Calculated properties

- amorphous InGaZnO4 of low density (4.75 g/cm³), O atom (neighbours Zn at 1.95 Å (which has 4 O), In at 2.09 Å (5 O), In at 2.09 Å (3 O); 3.78 Å from the defect) at an O vacancy holding one H (charge 0; as H on metal; the missing O was bonded to 2 In and 1 Ga; nearest metals Ga at 1.7 Å, In at 1.9 Å, Ga at 3.3 Å, In at 3.4 Å and Zn at 3.7 Å): LAK on r²SCAN geometries (remark: a learned potential made the glass; this form is never the stable one in HSE06) spin-up minus spin-down s-electron count in the atomic PAW sphere 0.009 electrons, n_p↑ − n_p↓ within the atomic PAW sphere 0.058 electrons